Within GGA-PBEsol, an atomically thin sheet of ordered Mo₀.₇₅W₀.₂₅S₂ is found to have a computed band gap E_g of 1.78 eV.

The (100) surface of TiVGe₂Si₂ (space group C2, No. 5) (film thickness 6.2 Å) was studied in r²SCAN (remark: doubtful: it includes the strain energy of another functional's geometry), where its surface energy σ equals 1.69 J m⁻².

The (10-10) surface of MnNbP₂ (space group P-3m1, No. 164) (film thickness 5.7 Å) was studied in GGA-PBE, where its E_vac − E_F equals 4.89 eV.

Within HSE06@PBE, the (110) surface of cubic boron nitride (film thickness 6.4 Å) is found to have an electron affinity χ of 3.78 eV. Experiment gives BN (cubic, F-43m) an electron affinity of -0.3 eV.

Within optB88-vdW, the (0001) surface of corundum vanadium sesquioxide (film thickness 9.5 Å) is found to have a net magnetic moment μ of 0.59 μB per atom.

W (tungsten) was studied in DFT-LDA, where its electronic DOS in a window of about ±0.2 eV centered on the Fermi energy equals 0.474 states/eV per atom and its mean Fermi velocity ⟨v_F⟩ equals 7.908 10⁵ m/s.

Within PBEsol+D3(BJ), ordered AlAs₀.₇₅P₀.₂₅ (space group P-43m, No. 215) is found to have a conduction-band effective mass of 0.29 m₀.

An atomically thin sheet of GaS (gallium(II) sulfide) (space group P6₃mc, No. 186) (3 monolayers) was studied in PBE+D3(BJ), where its energy of cleavage equals 0.30 J m⁻².